Al1 Ba4 Si3 (Pmm2), gallium interstitial defect (Ga(i)) | DFT (r2SCAN) | difference in total cell magnetic moment (with minus without one interstitial Ga atom): 0.34 μB
Ge1 Si3 Ti2 (Pmmn), gallium interstitial defect (Ga(i)) | DFT (r2SCAN) | difference in total cell magnetic moment (with minus without one interstitial Ga atom): 0.00 μB
Al1 Ga2 Ge5 Ti4 (I-4m2), interstitial gallium (Ga(i)) | DFT (r2SCAN) | difference in total cell magnetic moment (with minus without one interstitial Ga atom): 0.00 μB
Cr5 N6 (P63/mcm), gallium interstitial defect (Ga(i)) | DFT (r2SCAN) | difference in total cell magnetic moment (with minus without one interstitial Ga atom): 3 μB
Co3 Pt5 (Cmmm), gallium interstitial defect (Ga(i)) | DFT (r2SCAN) | difference in total cell magnetic moment (with minus without one interstitial Ga atom): -0.36 μB